DFT results

monoclinic HfZrO4 in Pc, Al_{Hf}-F_{O}, ordered phase of the alloy, minimum-energy defect configuration at each q by HSE06 hybrid DFT (remark: not checked against measurements) → lowest of the three principal elastic dipole components, charge -2, Fermi level pinned to the VBM (positive = lattice dilation) 0.8 eV, middle of the three eigenvalues of the elastic dipole P, charge state q = -2, Fermi level pinned at the VBM, P > 0 for expansion 3.9 eV, maximum eigenvalue of the elastic dipole tensor Pij for q = -2 and EF = E_VBM (positive = expansive) 9.9 eV
baddeleyite-type HfO2, point defect Cu_{i}, energetically preferred configuration in each charge state by HSE06 hybrid DFT (remark: the supercell may bias an open shell's anisotropy; not checked against measurements) → lowest of the three principal elastic dipole components, charge +2, Fermi level pinned to the VBM (positive = lattice dilation) 1.9 eV, middle of the three eigenvalues of the elastic dipole P, charge state q = +2, Fermi level pinned at the VBM, P > 0 for expansion 10.2 eV, maximum eigenvalue of the elastic dipole tensor Pij for q = +2 and EF = E_VBM (positive = expansive) 14.4 eV
tetragonal rutile SnO2, point defect Mg_{Sn}, energetically preferred configuration in each charge state by r2SCAN meta-GGA (remark: not checked against measurements) → lowest of the three principal elastic dipole components, charge -2, Fermi level pinned to the VBM (positive = lattice dilation) 0.1 eV, middle of the three eigenvalues of the elastic dipole P, charge state q = -2, Fermi level pinned at the VBM, P > 0 for expansion 0.4 eV, maximum eigenvalue of the elastic dipole tensor Pij for q = -2 and EF = E_VBM (positive = expansive) 4.9 eV
anatase TiO2, point defect Cl_{i}, in the lowest-energy configuration along its migration path by DFT (PBEsol) (remark: a rival form or path lies close; not checked against measurements) → lowest of the three principal elastic dipole components, charge -1, Fermi level pinned to the VBM (positive = lattice dilation) 8.6 eV, middle of the three eigenvalues of the elastic dipole P, charge state q = -1, Fermi level pinned at the VBM, P > 0 for expansion 18.1 eV, maximum eigenvalue of the elastic dipole tensor Pij for q = -1 and EF = E_VBM (positive = expansive) 20.7 eV